Calculated properties

hydroxylated MgO(111), with 13.1 bridging OH per nm², band of the rock of CH3 bonded to Si (the highest in wavenumber of 3 such; 3 modes per cell) at the reacting site after the step O-H* + SiMe3(NMe2) → O-SiMe3* + HNMe2, 0.9 nm² cell / GGA-PBEsol (remark: not checked against measurements; the product may have lower forms; rough, from few k-points) / infrared intensity (per cell, summed over both in-plane directions) 250 km/mol
non-crystalline Ga2O3, O atom (bonded to 3 Ga; to 4 Ga without the defect; 3.35 Å from the defect) at interstitial H (charge +1; as a hydroxyl; nearest metals Ga at 2.5 Å, Ga at 2.6 Å, Ga at 2.6 Å, Ga at 3.2 Å and Ga at 3.3 Å) / r²SCAN (remark: such values missed their lab check; a learned potential made the glass) / quadrupole coupling C_Q of ¹⁷O 3.37 MHz / field-gradient asymmetry η 0.74